At the HSE level, Ta2Ni2Sn (space group Cmmm) shows a density of states within about 0.2 eV of the Fermi level of 0.484 states/eV per atom. At the r2SCAN+rVV10 level, TaZrCrRu (space group P4mm, No. 99) shows a density of states within about 0.2 eV of the Fermi level of 0.531 states/eV per atom, a mean Fermi velocity of 4.429 10⁵ m/s, a spin polarisation near the Fermi level of -57.23 % and a largest spin moment on one atom of 1.334 μB.